Simulation summary

Within r²SCAN, a Ga atom (bonded to 4 O; 3.62 Å from the defect) at an O vacancy holding one H (charge +1; as H on metal; the missing O was bonded to 3 In; nearest metals In at 1.9 Å, In at 2.2 Å, In at 2.3 Å, Ga at 2.9 Å and Ga at 3.5 Å) in amorphous InGaZnO4 cooled from the melt at 3 K/ps (remark: not checked against measurements; a learned potential made the glass; without the cell's charged background, about 0.2 eV higher per unit of positive charge; with the core hole its sign may differ) is found to have an initial-state Ga 1s binding-energy shift (relative to its element's mean in the defect-free film) of -0.28 eV and an initial-state Ga 1s binding-energy shift (relative to the same atom without the defect) of 0.12 eV.